Computed values

[r²SCAN+rVV10] hydroxylated α-cristobalite SiO2(101) (single silanols, 4.9 OH/nm²), band of the O-H stretch of weakly hydrogen-bonded OH bonded to Hf (one mode per cell) at the reacting site before the step O-Hf(C5H5)(OH)2* + H2O → O-Hf(OH)3* + CpH (earlier: HfCp(NMe2)3 binds at O-H and loses NMe2 as HNMe2, then H2O replaces the grafted group's NMe2 with OH, releasing HNMe2 (twice)), 1.6 nm² cell (remark: not checked against measurements): surface-normal component of the infrared intensity per cell = 34 km/mol
[PBEsol on HSE06 geometries] monoclinic HfO2 (P21/c), F on O's site next to Ti on Hf's site, charge -1, spin 1, on the O site with 3 Hf at a mean 2.08 Å, about C1 symmetry, nucleus: Ti with 6 O at 2.13 to 2.34 Å and 1 F at 2.22 Å, part of the defect and with the most spin: net unpaired spin inside the atomic Voronoi polyhedron = 1.441 electrons